Simulation summary

Oxygen substituting for fluorine in cubic CaF₂ was studied in r²SCAN with HSE06 band edges, where its PL band width W(300 K) for electron capture by the 0 state equals 0.82 eV.